Computed values

crystal  space group  theory  remark  top zone-centre optical mode [1/cm]
ZnSiN2  R3m  DFT (PBEsol)  without LO-TO splitting  1005